DFT results

r2SCAN run on ordered BaS₀.₂₅Se₀.₇₅ (R-3m) finished: wavenumber of the lowest-lying optical phonon at the Brillouin zone centre (negative if imaginary) = 49.17 cm^-1, average ε∞ = 4.667, orientationally averaged refractive index in the long-wavelength limit = 2.160, birefringence (ne − no) = -0.001